Computed values

Calculations on nitrogen incorporated in place of oxygen in a low-density amorphous InGaZnO₄ network (mass density 4.75 g/cm³) (at an O site originally bonded to Zn at 2.06 Å, In at 2.07 Å, In at 2.09 Å) with DD-PBE0 (remark: a learned potential made the glass; not checked against measurements, and a related check on crystals missed; one site in one model) yield a (1+/1-) transition level below the conduction band of 1.49 eV and a (1+/1-) transition level above the valence band of 2.29 eV.